DFT results

At the r2SCAN+rVV10 level, SrWN3 in P21/c shows a cell volume per atom of 16.4 A^3/atom. At the r2SCAN, for the best-conducting or the mean polarisation level, ZrNb5C5 in C2/m (remark: above a zero of ε1 at 0.95 eV that is too damped to count) shows a ħω_p of the lowest plasmon (most conductive polarisation or polarisation average) of 22.41 eV.